Calculated properties

According to GGA-PBEsol, a Pt adatom on Mo(100) (remark: the same calculation in r2SCAN+rVV10 missed its lab check on barriers; a lower route may have been missed; probably depends on the cell's size) has an energy barrier for the exchange mechanism with a surface atom of 0.919 eV.